formula & case & theory & F vibrational frequency (lowest of three modes, frozen lattice) [cm^-1] & frequency ν of the second stiffest of the three localized F modes with the host held fixed [cm^-1] & vibrational wavenumber of F in the frozen host (highest of its three modes) [cm^-1] \\
\hline
fluorine atom adsorbed on the (100) surface of copper & least strongly bound atom of the F adlayer (10.2 nm⁻², 6 per cell), lowest-energy site, other adatoms remaining on the surface & rev-vdW-DF2 & 100 & 139 & 309 \\